Computed values

Calculations on N substituting for C (next to 6 V) in ZrV3C4 (space group R-3m) (1 in 16) with HSE06 yield a N(E) within ~0.4 eV of EF of 0.285 states/eV per atom.
With OFR2, we obtain for a neutral H interstitial in Ba2MgBiO6 (space group Fm-3m) (30-atom cell) a N(E) within ~0.4 eV of EF of 0.628 states/eV per atom.
Calculations on Ta3W2Mo (space group Pm) with MS0 yield a N(E) within ~0.4 eV of EF of 0.730 states/eV per atom.
Calculations on V_{Ta}× (site 2 of 7) in NbTa7N4 (space group P3m1, no. 156) (48-site supercell) with GGA-PBEsol yield a N(E) within ~0.4 eV of EF of 0.411 states/eV per atom.
Calculations on antiperovskite SnCo3C with r2SCAN+rVV10 yield a N(E) within ~0.4 eV of EF of 0.458 states/eV per atom, a degree of spin polarisation around EF of -32.93 % and a highest spin moment of any atom of 1.000 μ_B.
With GGA-PBEsol, we obtain for niobium-site vanadium (site 1 of 3) in Ga6Nb10C (space group P-31m, no. 162) (1 out of 30) a N(E) within ~0.4 eV of EF of 0.576 states/eV per atom.
With HSE06, we obtain for Be_{Ge} in Mn3Ge (space group P63/mmc, no. 194) (25% Be doping) a N(E) within ~0.4 eV of EF of 0.487 states/eV per atom, a degree of spin polarisation around EF of -49.52 %, a total magnetic moment per cell of 50.31 μ_B and a highest spin moment of any atom of 4.295 μ_B.
With r2SCAN+D3(BJ)+SOC, we obtain for H_{i}× in Ga2PtZr2 (space group P4/mbm, no. 127) (30-site supercell) a N(E) within ~0.4 eV of EF of 0.330 states/eV per atom.
With OFR2, we obtain for Pd_{Pt} (4-fold site) in AlPt3Ca2Si4 (space group C222, no. 21) (1 out of 9) a N(E) within ~0.4 eV of EF of 0.351 states/eV per atom.
With GGA-PBEsol, we obtain for AlNiPd4P (space group P4/mmm, no. 123) a N(E) within ~0.4 eV of EF of 0.249 states/eV per atom.
Calculations on a neutral Ir-on-Sc antisite (14-fold site) in Sc3Ir2Zn (space group P4/mmm) (24-atom cell) with vdW-DF2 yield a N(E) within ~0.4 eV of EF of 0.518 states/eV per atom.
With N12, we obtain for RuLaGe3 (space group I4mm, no. 107) a N(E) within ~0.4 eV of EF of 0.426 states/eV per atom.